r²SCAN+rVV10 with HSE06 band edges gives SnS/BiClTe bilayer a conduction-band offset (top layer minus the bottom layer) of 1.548 eV.
r2SCAN gives hexagonal Cu3Au3Zn (space group No. 176) a principal component of the electric field gradient at the gold site of -4.52 ×10²¹ V/m² and a quadrupole asymmetry parameter for gold of 0.39.